DFT results

Compound  Symmetry  Case  Functional  Remark  Highest optical phonon frequency at Γ [cm-1]  observed
BaSrZrTiO6  Pmm2  -  SevenNet-l3i5 (machine-learned potential)  without LO-TO splitting  750  -
dhcp Al  P63/mmc  -  EAM (force field)  without LO-TO splitting  284  -
fluorite-type TiH2  -  under an applied pressure of 3 GPa  PET-OMat-S (machine-learned potential)  without LO-TO splitting  1311  -
β-Sn  -  -  GFN1-xTB (tight binding)  without LO-TO splitting  210  highest zone-centre phonon 132.5 cm⁻¹ (β-Sn, Γ5 mode, neutron scattering)
ordered GaP0.5As0.5  #160  -  PET-OMat-S (machine-learned potential)  without LO-TO splitting  351  -
open-framework Si (Si24)  Cmcm  -0.75% biaxial strain in the (001) plane  spline MEAM (force field)  without LO-TO splitting  605  unstrained Si (Fd-3m): highest zone-centre phonon 520 cm⁻¹ (Raman scattering)
In2SeS  P-3m1  -  MACE-MPA-0+D3(BJ) (machine-learned potential)  without LO-TO splitting  275  -
BaLa2HfO6  #123  -  DFT-PBEsol  without LO-TO splitting  613  -
ordered CdS0.5Se0.5  #156  uniaxially strained by +1.5% along [0001]  Stillinger-Weber (force field)  without LO-TO splitting  361  -
W3Ni  Pm-3m  -  EAM (force field)  without LO-TO splitting  183  -
Cs2O  R-3m  -1% biaxial strain in the (0001) plane  DFT-PBE  without LO-TO splitting  279  -
FeCoNi  #156  -  MACE-MPA-0 (machine-learned potential)  without LO-TO splitting  222  -
SnS2  -  2D form, biaxially strained in plane by +0.75%  PET-MAD-S 1.6 (machine-learned potential)  without LO-TO splitting  362  -
GeTiSe4  #65  -  DFT-PBE  without LO-TO splitting  248  -
Ce2S2Te  #164  -  SevenNet-0 (machine-learned potential)  without LO-TO splitting  222  -
hcp Cu  -  -1% biaxial strain parallel to (0001)  PET-OMAD-S (machine-learned potential)  without LO-TO splitting  255  -